| formula | space group | case | functional | remark | result |
|---|---|---|---|---|---|
| W2Se3S | Cm | sheet, 2 layers | PBE+D3(BJ) | - | cleavage energy 0.58 J/m2 |
| AuYS2 | P3m1 | (11-20) surface, 6.6 Å film | PET-OMAD-S (machine-learned potential) | doubtful: the cells may differ in a second way, such as a distortion that only some of them made, so their differences needn't come from the stated change | surface energy 0.33 J/m2 |
| HfGeO4 | Cmmm | Sb substituting for Ge, under -0.8% of biaxial strain in the (010) plane (on the ordered crystal's own axes), 1 in 4 | DFT (PBEsol) | - | lattice constant a 6.447 Å; lattice constant b 6.706 Å; lattice constant c 3.019 Å; mean distance from the doped site to its 6 nearest neighbours 2.042 Å; change in volume per atom 1.106 % |
| HfI$_2$P$_2$Zr | - | freestanding sheet | DFT (PBEsol) | - | electron affinity 4.41 eV |
| AlCo$_2$Pb$_2$ | No. 164 | (10$\bar{1}$0) face, 3.5 Å film | RPBE | - | work function 4.02 eV |
| Ge4S2TeSe | Pm | - | rVV10 | doubtful: the cell and its end members may not have kept one structure | energy of mixing from Ge2SSe and Ge2STe in the P21/m structure 8.538 meV/atom |
| Nb$_2$PdS$_6$ | No. 12 | freestanding sheet, 2 layers | r2SCAN+D3(BJ) | - | cleavage energy 0.47 J/m2 |
| MoSSe | No. 156 | Sb substitutional on Mo (Sb$_{Mo}$) (site 4 of 4), 25% Sb | DFT (PBEsol) | - | theoretical gap between filled and empty levels 0.000 eV |
| C (carbon) | No. 166 | freestanding sheet, 2 layers | DFT-LDA | without LO-TO splitting | highest zone-center phonon 1615 cm-1 |
| Al2AsSb | P3m1 | (11-20) surface, 8.4 Å film | HSEsol | - | theoretical smallest direct gap 1.990 eV |
| orthorhombic platinum monogermanide | - | (1 0 0) face, 8.7 Å film | rSCAN | - | density of states within about 0.2 eV of the Fermi level 0.412 states/eV per atom |
| KYF$_4$ (potassium yttrium tetrafluoride) | No. 166 | (11$\bar{2}$0) face, 7.9 Å film | rev-vdW-DF2 | - | ionization potential 7.84 eV |